[PBE+D3(BJ)] SnSSe [P2_1/m, monoclinic], -1.6% biaxial strain in the (100) plane: maximum distance from Sn to its first-shell neighbors = 2.703 angstrom